Simulation summary

silicon-I, Ni_i-In_Si pair, charge 0, spin 1/2, about Cs symmetry, nucleus: Si with 4 Si at 2.36 Å, 5.89 Å from the atom with the most spin, mean of 2 alike by DD-PBE0 on HSE06 geometries (remark: the isotropic part lacks core polarization) => Fermi-contact hyperfine coupling a for silicon-29 -14.8 MHz, b(²⁹Si) (A∥ = a + 2b) -2.91 MHz
4H-silicon carbide [P6_3mc], Sc_Si-F_C pair, 4H polytype, charge +1, spin 1/2, on the hexagonal site of C and the quasi-cubic site of Si, about Cs symmetry, nucleus: Si with 3 C at 1.85 to 1.86 Å, with the most spin by PBEsol on HSE06 geometries (remark: the isotropic part lacks core polarization) => Fermi-contact hyperfine coupling a for silicon-29 -153 MHz, b(²⁹Si) (A∥ = a + 2b) -52.2 MHz